First-principles data

Compound, Symmetry, Functional, Result
Fe-langasite Ba₃Fe₃NbSi₂O₁₄, -, r2SCAN+U, formation energy from the elements -2.8 eV/atom
Pb₂SeS, No. 166, "AMSET without the carriers' screening of phonons (r2SCAN's bands fitted to HSE06's, with spin-orbit coupling)", AMSET-calculated hole mobility μh at 900 K 65 cm2/V·s; AMSET-calculated p-type power factor maximized over carrier concentration at 900 K 19.7 μW/(cm K²); Seebeck coefficient calculated with AMSET at 900 K and a hole concentration of 10¹⁹ cm⁻³ 199 μV K⁻¹; p-type zT_max at 900 K for an assumed κ_lat 0.65; hole mobility μh at 900 K along the second-highest-mobility axis (AMSET) 67 cm2/V·s; intrinsic hole–polar-phonon scattering rate at 900 K 159.1 per ps